Computed values

amorphous Si2N2O with surface coverages of 1.7 nm⁻² for NH2, 3.4 nm⁻² for OH and 3.4 nm⁻² for NH, reaction N-H* + SnCl4 → N-SnCl3* + HCl, 1.18 nm² periodic slab, gas held at 10 Pa
functional: transition-state theory on optB88-vdW//r2SCAN+rVV10
remark: r2SCAN+rVV10 missed its lab check on sticking probabilities; a higher saddle may lie on the way; an upper limit; its edge-sharing tetrahedra may be unusually reactive; one patch of a glass that a learned potential made; the slab has a lower form
Arrhenius activation energy of the surface reaction starting from the adsorbed state at 250 °C: 0.75 eV
base-10 logarithm of the unimolecular rate constant from the adsorbed state in s⁻¹ at 250 °C: 5.9
log10 of the reactive uptake coefficient at 250 °C: -1.7

perovskite SrTiO3 with 1 Ga for Ti and 1 interstitial H in 8 formula units, lowest arrangement found, stress-free, space group P1, pseudocubic axes a ≤ b ≤ c, single domain at 0 K and fixed strain
functional: GGA-PBEsol
remark: the same calculation in r2SCAN+rVV10 missed its lab check; functionals disagree on whether it's polar; seems to include a switch that may be irreversible; the cell is polar, so this may be a frozen ferroelectric's response; omits the quantum motion that keeps real SrTiO3 non-polar
differential permittivity along c averaged over fields from −1 to +1 MV/cm: 177
ΔPc at 1 MV/cm (E ∥ c, stiffer sense): 10.66 μC/cm2
stored energy density at 1 MV/cm along c (stiffer field polarity): 4.22 J/cm³
dielectric polarization induced by a c-axis bias of 1 MV/cm of the softer polarity: 20.48 μC/cm2
Wst at 1 MV/cm (field along the softer of ±c): 4.38 J/cm³

a-Si3N4 surface bearing 4.3 NH2 groups and 4.3 NH groups per nm², reaction N-H* + SiH3(NiPr2) → N-SiH3* + HNiPr2 (SiH3(NiPr2) = (diisopropylamino)silane), in-plane cell area 1.16 nm²
functional: rev-vdW-DF2//r2SCAN+rVV10
remark: r2SCAN+rVV10 missed its lab check on barriers; a lower path may exist; its edge-sharing tetrahedra may be unusually reactive; one patch of a glass that a learned potential made; the slab has a lower form
activation energy from the adsorbed state: 1.17 eV
TS energy relative to separated reactants: 0.58 eV

amorphous In-Ga-Zn oxide (In:Ga:Zn = 2:2:1), O atom (of a hydroxyl; neighbours Ga at 1.91 Å (which has 5 O), Zn at 2.08 Å (5 O); H at 0.971 Å; 0.97 Å from the defect) at interstitial H (charge +1; as a hydroxyl; nearest metals Ga at 2.4 Å, Zn at 2.5 Å, Ga at 2.5 Å, Ga at 2.8 Å and In at 2.9 Å)
functional: r2SCAN ΔSCF
remark: a learned potential made the glass; includes a lasting rearrangement of the glass; without the cell's charged background, about 0.2 eV higher per unit of positive charge
O 1s XPS binding energy shift vs. the mean over O atoms in the defect-free film: 0.95 eV

OH-terminated amorphous HfO2 (6.7 OH nm⁻²), reaction O-H* + HfCp(NMe2)3 → O-Hf(C5H5)(NMe2)2* + HNMe2 (HfCp(NMe2)3 = (cyclopentadienyl)tris(dimethylamido)hafnium) at a full inhibitor layer of acetylacetone (enol) (bound by Hacac + OH* → C5H7O2* + H2O; 3.3 per nm²), 1.19 nm² periodic slab, gas held at 10 Pa
functional: transition-state theory on r2SCAN+rVV10
remark: not checked against measurements; a higher saddle may lie on the way; a surface atom is drawn up, over an unknown barrier; an unconfirmed saddle; one patch of a glass that a learned potential made; with estimated vibrations
Arrhenius activation energy of the surface reaction starting from the adsorbed state at 250 °C: 2.34 eV
log10 of the prefactor of the reaction from the adsorbed state in s⁻¹ at 250 °C: 8.1
base-10 logarithm of the unimolecular rate constant from the adsorbed state in s⁻¹ at 250 °C: -14.5
log kb (base 10, backward reaction, s⁻¹) at 250 °C: 5.6
log10 of the reactive uptake coefficient at 250 °C: -27.6

IF5 on unpassivated, bare Cu(111), intact molecule, surface coverage 1.14 nm^-2
functional: r2SCAN+rVV10
remark: partly dissociated, with a bond stretched by over 18%
shortest I(adsorbate)-Cu(surface) bond length: 2.46 angstrom
shortest F(adsorbate)-Cu(surface) bond length: 2.10 angstrom
largest I-F bond length change, adsorbed minus free molecule: 0.509 angstrom

reaction Rh(acac)2* + H* → Rh(acac)* + Hacac* on Si-terminated MnP-type RhSi(011) (axes b < a < c), Hacac: acetylacetone (enol), acac: acetylacetonate
functional: optB88-vdW//rev-vdW-DF2
remark: this method puts whole depositions too far uphill
energy of reaction with all species adsorbed separately: -0.24 eV

Si-O bond breaking (Ga silicate cluster: Si(OH)3-OGa(OH)2(H2O), etchant: H3PO4, solvent: water), 3 additional explicit water molecules, 1 M etchant, associative mechanism
functional: ωB97M-V/C-PCM//B3LYP-D4
remark: this method missed its lab check; includes the metal's uptake of water; the metal may hold too few waters; forms with a further bridge, which can be much lower, were left out
complexation free energy at 25 °C (reactant complex minus separated reactants): -23.8 kJ/mol
ΔG(separated reactants → TS1) for Si-O formation with 2 H transfers at 25 °C: 49.4 kJ/mol
free energy ΔG of the reaction intermediate referenced to infinitely separated reactants (adduct, 25 °C): 37.3 kJ/mol
free energy of the product complex with respect to the isolated reactants at 25 °C: 0.9 kJ/mol

RP-structured Ca2TiO4, stress-free, space group Pbca, the ideal Ruddlesden-Popper cell's axes a ≤ b
functional: PBEsol on r2SCAN+rVV10 geometries
remark: not checked against measurements
average calcium Born charge along a: 2.32 e
average Ca Born charge Z* parallel to b: 2.32 e
mean Ca Born charge Z* parallel to the c axis: 2.68 e
average titanium Born charge along a: 6.83 e
average Ti Born charge Z* parallel to b: 6.83 e
mean Ti Born charge Z* parallel to the c axis: 5.21 e

gas-phase ion-pair formation e⁻ + IMe → C4H5N2⁻ (SMILES C[N+]1=[C-][N]C=C1) + CH3⁺ + e⁻, parent molecule: 1,3-dimethylimidazol-2-ylidene
functional: CCSD(T)//ωB97X-D3(BJ)
remark: not checked against measurements
thermodynamic energy threshold E_thr at 0 K: 11.25 eV

gas-phase dissociative electron attachment e⁻ + BH2(NMe2) → BH2 + NMe2⁻
functional: PBE0-D3(BJ)//ωB97X-D3(BJ)
remark: not checked against measurements
thermodynamic energy threshold E_thr at 0 K: 5.12 eV

reaction Ru(chd)(CO)3* + O* → Ru(chd)(CO)2* + CO2* on Ru(10-11), chd: 1,3-cyclohexadiene
functional: harmonic transition-state theory on r2SCAN+rVV10//rev-vdW-DF2
remark: the same calculation in rev-vdW-DF2 missed its lab check on barriers; only an estimate, as no saddle converged
log10 of the forward rate constant in site⁻¹ s⁻¹ at 200 °C and unit coverages: -5.1
log10 of the forward rate constant in site⁻¹ s⁻¹ at 300 °C and unit coverages: -1.9
log10 of the forward rate constant in site⁻¹ s⁻¹ at 400 °C and unit coverages: 0.4
log₁₀(k_−1/s⁻¹), reverse step, per site with θ = 1 for each reacting adsorbate, T = 300 °C: 5.5

wurtzite GaN containing 16.7 at.% yttrium relative to total cations, zero stress, single Ga40Y8N48 SQS, monodomain state
functional: GGA-PBEsol
remark: not checked against measurements
C11: 274 GPa
C12: 127 GPa
C13: 110 GPa
C33: 267 GPa
C44: 72 GPa

reaction of [Zn(H2O)6]²⁺ with C2H6O7P2²⁻ in water to give [Zn(C2H6O7P2)(H2O)4] and 2 H2O, ligand, in any protonation state: 1-hydroxyethane-1,1-diphosphonate
functional: r2SCAN-D4/SMD//B3LYP-D4 with 12 explicit outer waters
remark: the same calculation in ωB97M-V/SMD missed its lab check; the method's mean absolute error on like measurements is 1.9 log units
log10 of the stability constant at 25 °C: 4.0

splitting of Hf(NH2)I2* into HfI2* + NH2* on the mixed hafnium/nitrogen-terminated HfN(100) surface
functional: optB88-vdW//rev-vdW-DF2
remark: this method puts whole depositions too far uphill; the program warned about an electronic state
energy of reaction with all species adsorbed separately: 0.61 eV

gaseous HfF3(OH)
functional: PBE0-D3(BJ)
Hf-F bond distance, center to ligand: 1.896 angstrom
Hf-O bond distance, center to ligand: 1.889 angstrom
intrinsic atomic orbital (IAO) charge of the central Hf atom: 1.90 e
QTAIM charge on the central Hf: 2.79 e